Computed values

LDA+U run on barium lead titanium oxide BaPbTi2O6 (space group I4mm, no. 107) finished: directionally averaged hole effective mass (harmonic mean) = 0.861 mₑ